Calculated properties

When trigonal BiIn₂Se(101̄0) surface (P3̄m1) is calculated with r²SCAN+rVV10, the work function is 4.39 eV.
When orthorhombic Ir₂Ca₂Ge(001) surface (Immm) is calculated with r²SCAN, the work function is 2.04 eV.
When B2 IrSc(111) surface is calculated with r²SCAN, the work function is 3.79 eV.
When tetragonal PtFe₈(102) surface (I4/mmm) is calculated with r²SCAN, the work function is 3.99 eV.
We ran r²SCAN on tetragonal Al₂Y₄O(001) surface (I4/mmm) and found that its work function is 3.06 eV.
When the (103) surface of SmPtGe2 (Immm) is calculated with r²SCAN, the work function is 3.88 eV.
We ran r²SCAN on tetragonal TlY₂LiO(101) surface (P4/mmm) and found that its work function is 3.12 eV.
We ran r²SCAN on Ni3Sn-type Pt₃U(101̄0) surface and found that its work function is 4.86 eV.
We ran r²SCAN on monoclinic In₂HgTe₂(001) surface (P2₁/m) (alternate slab termination) and found that its work function is 4.30 eV.
We ran GGA-PBEsol on tetragonal CrTa₂B₂(201) surface (P4/mbm) (without spin polarization) and found that its work function is 4.65 eV.
When hexagonal Ni₂Ge(112̄0) surface (P6₃/mmc) (without spin polarization) is calculated with r²SCAN, the work function is 4.94 eV.
We ran r²SCAN+rVV10 on the (101̄0) surface of niccolite (NiAs) (without spin polarization) and found that its work function is 4.98 eV.
We ran r²SCAN on tetragonal Ga₂Fe₅Si(114) surface (I4/mmm) and found that its work function is 4.65 eV.
We ran r²SCAN on orthorhombic Cr₂Zr(010) surface (Cmcm) and found that its work function is 3.77 eV.
We ran r²SCAN on monoclinic Pt₂Ca₂Ge(101) surface (C2/c) and found that its work function is 3.28 eV.
When the (110) surface of AlTiN2 (P4/mmm) is calculated with r²SCAN, the work function is 2.43 eV.
When TaB (Cmcm) is measured, the work function is 2.9 eV. When orthorhombic TaB(041) surface (Cmcm) is calculated with r²SCAN, the work function is 4.65 eV.
When the (20-1) surface of Pt2Bi3Sb (P21) is calculated with r²SCAN+rVV10, the work function is 4.57 eV.
Measurements on Fe2B (I4/mcm) find a work function of 3.3 eV. We ran r²SCAN on CuAl2-type Fe₂B(211) surface and found that its work function is 4.71 eV.
When rhombohedral TaCaN₂(101̄4) surface (R3̄m) is calculated with GGA-PBEsol, the work function is 2.14 eV.
When orthorhombic GaAu(110) surface (Pnma) is calculated with r²SCAN, the work function is 4.46 eV.
We ran r²SCAN+U on triclinic V₂Y₅O₁₂(101̄) surface (P1̄) and found that its work function is 4.11 eV.
When tetragonal ZnZr₂(213) surface (I4/mmm) is calculated with r²SCAN, the work function is 3.77 eV.
When Magnéli phase V₅O₉(101̄) surface is calculated with r²SCAN, the work function is 4.90 eV.